Q: What does hybrid DFT (HSE06) give for Sr3Sc2O6 (Cmcm)?
A: The computed energy gap is 4.04 eV.

Q: What does r2SCAN+rVV10 give for NbVS3 (P21/m)?
A: The computed energy gap is 0.00 eV.

Q: What does hybrid DFT (HSE06) give for CaB2H8 (C222)?
A: The computed energy gap is 1.49 eV.

Task: estimate the hybrid DFT (HSE06) result for strontium carbide (SrC2) (P2).
Answer: computed energy gap 0.73 eV

Q: What does GW (G0W0 from HSE06) give for Cr3W2O15 (I-4) (start: HSE06)?
A: The computed energy gap is 4.54 eV.

Q: What does hybrid DFT (HSE06) give for PbMgCd4O2(OH)6F4 (Pm)?
A: The computed energy gap is 2.10 eV.

Task: estimate the HSE06+D3 result for barium cuprate (BaCuO2) (C2).
Answer: computed energy gap 2.53 eV

Task: estimate the r2SCAN+rVV10 result for NaCdBi (P63mc).
Answer: computed energy gap 0.00 eV

Q: What does r2SCAN+rVV10 give for Sc2O2Te (P63/mmc)?
A: The computed energy gap is 0.00 eV.

Task: estimate the r2SCAN+rVV10 result for Cs2Te (I-42d).
Answer: computed energy gap 1.54 eV
Experimentally, Cs2Te (Pnma) has a band gap of 3.2 eV (p-type).

Task: estimate the hybrid DFT (HSE06) result for copper(II) phosphate (Cu3(PO4)2) (P21/c).
Answer: computed energy gap 3.70 eV

Q: What does hybrid DFT (HSE06) give for K3SnOF5 (P21)?
A: The computed energy gap is 4.85 eV.